Simulation summary

* hexagonal Sn3N4 (P63, no. 173): PBE+D3 (remark: doubtful: it includes the strain energy of another functional's geometry) relative energy E_rel (reference: P31c structure) -5.58 meV atom⁻¹
* beta-Si3N4 (P63/m), started as P63: revPBE (remark: doubtful: it includes the strain energy of another functional's geometry) relative energy E_rel (reference: P31c structure) 1.25 meV atom⁻¹
* phenacite-type Ge3N4, starting from the P63 structure: PET-MAD-S 1.6+D3(BJ) (machine-learned potential) relative energy E_rel (reference: P31c structure) 0.20 meV atom⁻¹